Calculated properties

Compound  Symmetry  Case  Method  Remark  Result
Si(100)-(2×1)-H phase with all dimers doubly occupied as H–Si–Si–H  -  band of the rock of CH3 bonded to C (mixed with the C-C stretch of CH3 bonded to C; the higher in wavenumber of 2 such; one mode per cell) at the reacting site after the step Si-H* + Hf(NEtMe)4 → Si-NEtMe* + HfH(NEtMe)3, slab model with a cell area of 1.2 nm²  rev-vdW-DF2  the product may have lower forms  harmonic wavenumber 1050 cm^-1
OH-terminated amorphous SiO2 (4.1 OH nm⁻²)  -  band of the symmetric N-C stretch of CH3 bonded to N (mixed with the rock of CH3 bonded to N; one mode per cell) at the reacting site after the step O-H* + O-Hf(C5H5)(NMe2)2* → (O)2Hf(C5H5)(NMe2)* + HNMe2 (earlier: HfCp(NMe2)3 binds at O-H and loses NMe2 as HNMe2), slab model with a cell area of 1.5 nm²  rev-vdW-DF2  such values missed their lab check in r2SCAN+rVV10; one small patch, and a learned potential made the glass; the product may have lower forms  harmonic wavenumber 904 cm^-1
4H-carborundum  -  complex formed by a carbon interstitial and an interstitial nitrogen atom (C_i–N_i), 4H polytype, charge +1, Cs symmetry, local vibrational mode: the highest of 5  PBEsol at r²SCAN's lattice  -  harmonic wavenumber 1602 cm^-1
hydroxylated monoclinic HfO2(-111) with terminal OH, bridging OH and H2O densities of 2.3, 2.3 and 2.3 nm⁻² respectively  -  band of the O-H stretch of hydrogen-bonded OH2 bonded to Hf (3 modes per cell), slab model with a cell area of 1.3 nm²  rev-vdW-DF2  such values missed their lab check in r2SCAN+rVV10  intensity-weighted average harmonic wavenumber 2756 cm^-1
molybdenite (moly disulfide)  P6_3/mmc  complex formed by carbon on the sulfur site and a missing sulfur atom (C_S–V_S), 2H polytype, at the measured lattice, charge -2, C3v symmetry, local vibrational mode: the highest of 2, 2-fold degenerate  DFT-r2SCAN  -  harmonic wavenumber 704 cm^-1; harmonic vibrational frequency ω calculated with the smaller number of displacements used for comparing DFT functionals 708 cm^-1; ω_harm (¹²C → ¹³C at the defect's C) 678 cm^-1
alpha-aluminum(III) oxide  -  complex formed by carbon on the aluminum site and fluorine on the oxygen site (C_Al–F_O), charge +2, C1 symmetry, local vibrational mode: the highest of 3  HSE06 at r²SCAN's lattice  its lab check passed, but had no case like this  harmonic wavenumber 1452 cm^-1
bixbyite In2O3  Ia-3  N on O's site next to Si on In's site, charge 0, C1 symmetry, local vibrational mode: the 4th highest of 7 found about its light atoms  DFT-r2SCAN  its lab check passed, but had no case like this; the structure may be metastable in r2SCAN  harmonic wavenumber 666 cm^-1; harmonic vibrational frequency with silicon-30 substituted for the defect's silicon-28 atom 661 cm^-1; harmonic frequency with ¹⁸O substituted for ¹⁶O at a nearby O site 648 cm^-1
β-Si3N4(0001) with 6.0 NH2 and 6.0 NH per nm²  -  band of the rock of CH3 bonded to C (mixed with the rock of CH2 bonded to C and N; the 3rd highest in wavenumber of 3 such; 2 modes per cell) at the reacting site after the step N-H* + Hf(NEtMe)4 → N-Hf(NEtMe)3* + HNEtMe, 1.5 nm² cell  rev-vdW-DF2  such values missed their lab check in r2SCAN+rVV10; the product may have lower forms  intensity-weighted average harmonic wavenumber 771 cm^-1
fluorinated wurtzite ZnO(10-10), with 11.9 F per nm²  -  band of the antisymmetric Zn-F stretch of F bonded to three Zn (mixed with the skeletal bend at Zn bonded to four F and O; skeletal bend at Zn bonded to two F and two O; 12 modes per cell), 1.3 nm² cell  DFT-PBEsol  such values missed their lab check in r2SCAN+rVV10; less sure, as it couples to atoms that were held  intensity-weighted average harmonic wavenumber 363 cm^-1
hafnium zirconate (HfZrO4)  Pc  complex formed by aluminum on the zirconium site and an interstitial hydrogen atom (Al_Zr–H_i), polar orthorhombic phase, Hf and Zr in alternate (001) planes, charge -2, C1 symmetry, local vibrational mode: the highest of 3  DFT-r2SCAN  -  harmonic wavenumber 1526 cm^-1; harmonic vibrational frequency (96-site supercell, single k-point) 1500 cm^-1; harmonic wavenumber with deuterium substituted for the hydrogen atom of the defect 1092 cm^-1
hexagonal gallium mononitride  -  complex formed by oxygen on the nitrogen site and an interstitial hydrogen atom (O_N–H_i), charge 0, Cs symmetry, local vibrational mode: the 2nd highest of 4  DFT-r2SCAN  -  harmonic wavenumber 1291 cm^-1; harmonic wavenumber with deuterium substituted for the hydrogen atom of the defect 940 cm^-1; harmonic vibrational frequency with ¹⁸O substituted for ¹⁶O at the defect O atom 1289 cm^-1
Ge(100)-(2×1)-H phase with all dimers doubly occupied as H–Ge–Ge–H  -  gain peak (mostly the skeletal bend at N bonded to two C and Hf) in the infrared difference spectrum (after less before, reacting groups only, field normal to the surface, 20 cm-1 line width) of the step Ge-H* + Hf(NEtMe)4 → Ge-Hf(NEtMe)3* + HNEtMe, slab model with a cell area of 1.3 nm²  r²SCAN+rVV10  the product may have lower forms  harmonic wavenumber 1147 cm^-1